Calculated properties

[rev-vdW-DF2] reaction Ti(CH3)Cp2* → TiCp2* + CH3* on Si/Ti-terminated Ti5Si3(0001) (remark: the program warned about an electronic state): stretched Ti-C bond length in the TS geometry (bond breaking) = 3.20 angstrom, absolute value of the transition-state imaginary frequency, frozen slab = 141 1/cm, net adsorbate charge at the transition state from Bader analysis = -1.60 e, ZPVE correction to the forward barrier height = -0.04 eV